Simulation summary

According to DFT-r2SCAN, GaMg4Zn (P4/mmm, #123) has a theoretical band gap of 0.00 eV.

At the DFT (LDA) level, Hf2LaNaO6 (R3, #146) shows a theoretical band gap of 4.14 eV.

According to DFT (LDA), Ag3AlLa2 (Cm, #8) has a theoretical band gap of 0.00 eV.

According to DFT (LDA), As2Se3 (P-3m1, #164) ((0001) in-plane biaxial strain of +2.4%) has a theoretical band gap of 0.18 eV. When unstrained As2Se3 (amorphous) is measured, the optical gap is 1.76 eV (300 K, liquid quenched).

According to PBEsol0, orthorhombic S3Sb2 (-1% strain applied along the [001] axis) has a theoretical band gap of 2.58 eV. Experiment gives unstrained S3Sb2 (antimonite, Pnma) a band gap of 1.7 eV.

At the DFT-HSE06 level, MoNV (Imma, #74) shows a theoretical band gap of 0.00 eV.

At the DFT-r2SCAN level, BiIn2LaTe4 (P2/m, #10) ((001) in-plane biaxial strain of +3.6%) shows a theoretical band gap of 0.00 eV.

At the HSE06@PBE level, cubic F6GeRb2 shows a theoretical band gap of 8.65 eV.

At the HISS level, SiTa2 (P-3m1, #164) shows a theoretical band gap of 0.00 eV. In experiments on SiTa2 (I4/mcm), the band gap is 0 eV (metallic, no gap).

According to DFT-HSE06, AlB2-type TaB2 (P6/mmm) (+2.4% biaxial strain in the (10-10) plane) has a theoretical band gap of 0.00 eV. In experiments on unstrained TaB2 (P6/mmm), the band gap is 0 eV (metallic, no gap).

At the DFT-HSE06 level, GaIn3N4 (P-4m2, #115) shows a theoretical band gap of 0.90 eV.

According to DD-RSH-CAM, LiPbRhTi (F-43m, #216) (+1% strain applied along the [001] axis) has a theoretical band gap of 1.22 eV.